| crystal | space group | system | functional | remark | result |
|---|---|---|---|---|---|
| PtSSe | C2/m | +1.2% biaxial strain in the (100) plane | PET-OMat-S+D3(BJ) (machine-learned potential) | - | volume 21 Å3/atom |
| Ti3C | R-3c, #167 | - | DFT (r2SCAN) | - | ΔE_f -0.5 eV/atom |
| Ti4GeC2P | P-6m2, #187 | - | hybrid DFT (HSE06) | doubtful: the average over energy may be far from the value at the Fermi level itself, and can even change the other way | electronic DOS in a window of about ±0.2 eV centered on the Fermi energy 0.299 states/eV per atom |
| MoCuAl4 | I4/mmm | - | DFT (PBEsol) | - | basal-plane resistivity scaling figure of merit (ρ_0λ) 28.27 10⁻¹⁶ Ω m²; c-axis resistivity–mean free path product 18.17 10⁻¹⁶ Ω m²; Poisson's ratio from the Hill-averaged bulk and shear moduli 0.235; v_L (polycrystal) 6.965 km/s; polycrystalline transverse sound velocity 4.101 km/s; Debye temperature from elastic constants 522.7 K |
| WBiO4 | Pnc2, #30 | - | DFT (PBEsol) | - | electronic DOS in a window of about ±0.4 eV centered on the Fermi energy 0.337 states/eV per atom |
| SrGe2S3 | P-3m1, #164 | - | optB88-vdW | - | conduction-band effective mass 0.25 mₑ |
| Sc2ZrZn | P4/mmm, #123 | - | rev-vdW-DF2 | - | volume 21 Å3/atom |
| Ca2Pd2Li | Immm | - | DFT (PBEsol) | - | computed electronic band gap 0.0 eV |
| In3Al2NAs4 | Imm2, #44 | - | DFT (r2SCAN) | - | computed electronic band gap 0.0 eV |
| Li2CuVS3Se | Cm, #8 | - | DFT (r2SCAN) | - | ΔE_f -1.1 eV/atom |
| SrAlZn2Ga | Imm2, #44 | - | DFT (r2SCAN) | - | λ_ep 0.378; average distance an electron travels between collisions at 300 K 10.67 nm |
| MgScTi | I4mm, #107 | - | hybrid DFT (HSE06) | - | volume 21 Å3/atom |